DFT results

formula & space group & system & theory & E$_{strained}$ − E$_{unstrained}$ [meV per atom] & axial stress under uniaxial loading (tensile positive) [GPa] \\
\hline
ordered Hf$_{0.5}$Zr$_{0.5}$O$_{2}$ & Pmn2$_{1}$ & ε_[100] = -1.5%, uniaxial & PBEsol & 1.965 & -4.290 \\
BaSiP$_{2}$O$_{8}$ & C2/m & ε_[010] = -3%, uniaxial & PBEsol & 8.870 & -7.602 \\
Ag$_{2}$CdVTe$_{4}$ & I$\bar{4}$2m & ε_[001] = -1.5%, uniaxial & SevenNet-0 (machine-learned potential) & 0.286 & -0.188 \\
ordered Hf$_{0.5}$Zr$_{0.5}$Mn$_{2}$ & F$\bar{4}$3m & ε_[110] = +1%, uniaxial & PET-OMat-S (machine-learned potential) & 0.362 & 0.847 \\